Formula & Symmetry & Case & Functional & Remark & Result \\
\hline
MgPt2Ga & #194 & - & DFT (LDA) & - & average DOS within approximately ±0.4 eV of the Fermi level 0.387 states/eV per atom \\
AlSiO3 & P-31m & (10-10) surface, 16.4 Å film & vdW-DF3-opt2 & - & ionisation energy 6.12 eV \\
La2FeZnO6 & #148 & Sr_La, 1-in-8 replacement & DFT-PBEsol & - & average DOS within approximately ±0.4 eV of the Fermi level 0.367 states/eV per atom; DOS spin polarization near E_F -96.11 %; net μ_spin per cell 9 μ_B; maximum spin magnetic moment on a single atom 1.805 μ_B \\
Nb3W3PtAl & R3 & - & DFT-HSE06 & - & average DOS within approximately ±0.4 eV of the Fermi level 0.773 states/eV per atom \\
PtSeTe & C2/m & - & DFT-HSE06 & - & computed E_g 0.00 eV \\
Ru2Al3 & #139 & Pb_Ru, 1-in-18 replacement & r²SCAN+SOC & - & average DOS within approximately ±0.4 eV of the Fermi level 0.223 states/eV per atom \\
indium vanadate-I & - & P_O (site 1 of 5), 1-in-32 replacement & GAM & - & net μ_spin per cell 1 μ_B; maximum spin magnetic moment on a single atom 0.310 μ_B \\
rubidium pentafluoroantimonate(001) & #63 & thickness t = 10.2 Å & HISS+SOC & - & computed E_g 6.07 eV \\
BaAgSeF(100) & #129 & thickness t = 6.5 Å & r²SCAN+SOC & doubtful: it includes the strain energy of another functional's geometry & E_surf 0.66 J/m2 \\
TiTaIr2Co4 & Pmm2 & neutral Co-on-Ti antisite, 32-atom cell & DFT-r2SCAN & - & average DOS within approximately ±0.4 eV of the Fermi level 0.752 states/eV per atom; DOS spin polarization near E_F -52.98 %; net μ_spin per cell 21.48 μ_B; maximum spin magnetic moment on a single atom 2.178 μ_B \\
CoNiAs(10-10) & #189 & thickness t = 5.2 Å & DFT-PBEsol & - & vacuum work function 4.86 eV \\
BaSi4O9 & #188 & Se_Si (6-fold site), 1-in-8 replacement & DFT-r2SCAN & - & unit-cell parameter a 6.617 Å; c lattice constant 9.618 Å; mean dopant–neighbour distance over the 6 closest atoms 2.017 Å; per-atom volume change ΔV/V_0 5.944 % \\
Y3CoAl3Sn2(10-10) & #189 & thickness t = 6.2 Å & rMS-RPBEl & - & vacuum work function 3.52 eV \\
AlB2-type manganese diboride & - & Be_Mn, 1-in-8 replacement & PBEsol+DMFT & - & largest persistent d-electron local moment in the paramagnet 2.180 μ_B; instantaneous d-shell moment (maximum over sites) 2.753 μ_B \\
zinc oxalate & #14 & Ga_Zn, 1-in-6 replacement & rVV10 & - & net μ_spin per cell 1 μ_B; maximum spin magnetic moment on a single atom 0.061 μ_B \\
Ag4TiSiTe6 & #8 & - & DFT-HSE06 & - & mean nearest-neighbour (NN) distance of titanium for a coordination number of 4 2.627 Å; mean nearest-neighbour (NN) distance of silicon for a coordination number of 4 2.526 Å \\